Simulation summary

r2SCAN run on Sm2Zn(SO4)2(TeO3)2 in P-1 finished: constant-volume specific heat capacity at 298 K = 0.410 kJ/(kg K)